r2SCAN+rVV10 gives perovskite SrZrO3 with 1 Sr replaced by Cd in a supercell of 8 formula units (stress-relaxed, space-group Pm, pseudocubic cell edges a ≤ b ≤ c) (remark: not checked against measurements; the cell is polar, so this may be a frozen ferroelectric's response; includes local shifts around the defects) an ionic contribution to the polarization based on formal charges of 2.3 μC/cm².
r2SCAN+rVV10 gives the etch step *La + *OH + HCl(g) → *La-Cl + H2O(g) (HCl turning OH into H2O) on hydroxylated hexagonal La2O3(0001), with 10.0 OH per nm² (1.20 nm² surface cell) (remark: not checked against measurements; includes a rearrangement after desorption; the surface has many forms, and lower ones may exist; the surface is metastable, as it has a lower form) a desorption energy E_des of the volatile product of 0.38 eV.